Calculated properties

Task: estimate the r2SCAN result for an In atom (bonded to 5 O; 2.78 Å from the defect) at an O vacancy (charge +2; the missing O was bonded to 2 In, 1 Ga and 1 Zn; nearest metals Zn at 2.0 Å, In at 2.4 Å, Ga at 2.6 Å, In at 2.8 Å and Zn at 3.2 Å) in a-InGaZnO₄ obtained at a quenching rate of 3 K ps⁻¹ (remark: such values missed their lab check, which had only other elements; a learned potential made the glass; the sign means little, as η is near 1).
Answer: quadrupole coupling C_Q of ¹¹⁵In -253 MHz and field-gradient asymmetry η 0.96